Calculated properties

chalcopyrite BeSiN2 in I-42d / DFT-HSE06 / calculated band gap: 4.96 eV
RbBrF in #139 / MS-PBEl / calculated band gap: 2.88 eV